| formula | system | method | remark | peak total electron-impact ionization cross section [Å²] | electron energy at the peak of the ionization cross section [eV] |
|---|---|---|---|---|---|
| gaseous SeH(iPr) | name: hydrido(isopropyl)selenium | binary-encounter-Bethe (BEB) theory on Hartree-Fock orbitals with an ωB97M-V threshold | not checked against measurements | 12.6 | 68 |